formula; system; theory; remark; result
SiH₃/C54-TiSi₂(111) (Si termination, I precoverage 6.6 nm⁻²); slab area 1.36 × 10⁻¹⁴ cm² per cell; rev-vdW-DF2; the surface itself rearranges; "shortest Si(adsorbate)–Si(surface) bond length 2.42 Å; shortest Si–Ti bond length between adsorbate and surface 2.83 Å; shortest H–Ti bond length between adsorbate and surface 1.88 Å; maximum Si-H bond length within the adsorbate 1.58 Å"
SiH2Cl adsorbed on Si-terminated NbSi2(10-12) precovered with 13.7 Si per nm²; 1.53 nm² cell; rev-vdW-DF2; "the surface itself rearranges; the layer has a lower arrangement that the search missed"; "shortest Si(adsorbate)–Si(surface) bond length 2.35 Å; intra-adsorbate Si–H bond length 1.49 Å; intra-adsorbate Si–Cl bond length 2.09 Å"